First-principles data

Task: estimate the r2SCAN+rVV10 on r2SCAN geometries result for tantalum interstitial in hydrogenated silicon nitride glass (SiN:H), 20 at.% hydrogen (charge state 0, ground-state site in each structural model, averaged over models) (remark: not checked against measurements; the glass is a bond-switching model; the glass settled further in some cells).
Answer: solution energy referenced to bulk Ta 1.62 eV and solution energy with a gas-phase Ta atom as reference -6.68 eV